DFT results

WGdB2 in #59 by r2SCAN => mean atomic volume 14.2 Å³/atom